Computed values

SrNi2Ga2 (P4/nmm) by DFT-r2SCAN => formation enthalpy -0.38 eV atom⁻¹
MgAg3Zn4 (Immm) by DFT-r2SCAN => formation enthalpy -0.06 eV atom⁻¹
Ti2Nb5Mo (I4/mmm) by DFT-r2SCAN => formation enthalpy 0.01 eV atom⁻¹
Li3Mg2PdO6 (C2/m) by DFT-r2SCAN => formation enthalpy -1.93 eV atom⁻¹
Sr4Cu3Au (Pmm2) by DFT-r2SCAN => formation enthalpy -0.23 eV atom⁻¹
In1 Pt2 Sc1 Sr1 (I4̄m2) by DFT-r2SCAN => formation enthalpy -1.00 eV atom⁻¹
Co1 Ir1 La8 Rh2 (P2/m) by DFT-r2SCAN => formation enthalpy -0.45 eV atom⁻¹
La2Rh2Zn (Immm) by DFT-r2SCAN => formation enthalpy -0.72 eV atom⁻¹
Au4 Ga1 Ge3 La2 (P4̄m2) by DFT-r2SCAN => formation enthalpy -0.69 eV atom⁻¹
Sr2Pd3Ag4 (Fmmm) by DFT-r2SCAN => formation enthalpy -0.38 eV atom⁻¹
Au3 In4 (C2/m) by DFT-r2SCAN => formation enthalpy -0.29 eV atom⁻¹
In1 Sc1 Zr6 (P4/mmm) by DFT-r2SCAN => formation enthalpy -0.11 eV atom⁻¹
Ga1 Nb1 Pd2 (P4/mmm) by DFT-r2SCAN => formation enthalpy -0.46 eV atom⁻¹
SrMn2(PO4)2 (P-1) by r2SCAN+U => formation enthalpy -2.71 eV atom⁻¹
Ir2 La1 Sn2 (P2₁/m) by DFT-r2SCAN => formation enthalpy -0.66 eV atom⁻¹
Al1 Ir5 (Cmmm) by DFT-r2SCAN => formation enthalpy -0.26 eV atom⁻¹
As1 Pd8 Si2 (C2/m) by DFT-r2SCAN => formation enthalpy -0.55 eV atom⁻¹
Al1 Mo1 Ti6 (R3̄m) by DFT-r2SCAN => formation enthalpy -0.14 eV atom⁻¹
Rb2PbGeBr6 (P21/c) by r2SCAN+rVV10 => formation enthalpy -1.30 eV atom⁻¹
C₁₇H₁₅ClO₂ (P2₁) by r2SCAN+rVV10 => formation enthalpy -0.12 eV atom⁻¹
ScIn3F6 (I4/m) by DFT-r2SCAN => formation enthalpy -2.71 eV atom⁻¹
Ir2 Ni1 Rh9 (P4/mmm) by DFT-r2SCAN => formation enthalpy 0.00 eV atom⁻¹
Sb3Te (Cmcm) by r2SCAN+rVV10 => formation enthalpy 0.04 eV atom⁻¹
NaLaP4O12 (P21/c) by DFT-r2SCAN => formation enthalpy -2.65 eV atom⁻¹